Simulation summary

r2SCAN predicts that I2 K1 O6 Rb1 (R3, rhombohedral) (remark: with a line 99% as strong at 753 cm⁻¹) has a Raman shift of the strongest line from 700 to 1400 cm⁻¹ of 720 cm^-1.

r2SCAN predicts that Ag2 C4 Ca1 N4 (P2/m, monoclinic) has a density of 2.91 g/cm3, a formation energy ΔEcp relative to the most competing phases of 389 meV per atom and a cohesive energy per atom of 5.21 eV per atom.

r2SCAN gives CaP2O6 (C2/m) a theoretical direct gap Eg^dir of 5.58 eV.

LDA gives Ca1 La1 P2 Rh2 (Imm2, orthorhombic) (compare: mixture) a volume in the local-density approximation of 18.88 Å³/atom and a formation energy in the local density approximation of -1.169 eV per atom.

r²SCAN+rVV10 gives laurionite-type Ba(OH)I a density of 4.75 g/cm3, a formation energy ΔEcp relative to the most competing phases of -66 meV per atom and a cohesive energy per atom of 4.31 eV per atom.

rev-vdW-DF2 predicts that Be1 Li1 N1 (Pbcm, orthorhombic) has a formation energy from the elements of -0.96 eV per atom.

r2SCAN gives MoRe (Pm-3m) a density of 15.40 g/cm3, a formation energy ΔEcp relative to the most competing phases of 91 meV per atom, a cohesive energy per atom of 6.51 eV per atom and an electronic DOS g(EF) of 0.89 per eV per atom.

DD-RSH-CAM with spin-orbit coupling predicts that CaGa2I4 (Cmmm) has a theoretical energy band gap of 2.12 eV.